compound, space group, case, method, remark, substitution energy [eV]
Sc6RuP2, "P31m, No. 157", "Sc-site Hf (11-fold site), 1 in 18", r2SCAN+SOC, doubtful: it includes the strain energy of another functional's geometry, 0.3
Au3Cu, Pm-3m, "Bi substituting for Au, 1 in 24", DFT-HSE06, -, 0.8
HfSnS3Se, "P-1, No. 2", "Se-site Cl, 1 in 4", rVV10, -, -0.7
SrCa5Se6, "C2/m, No. 12", "Se-site As (site 1 of 2), 1 in 18", DFT (LDA), doubtful: it includes the strain energy of another functional's geometry, 3.0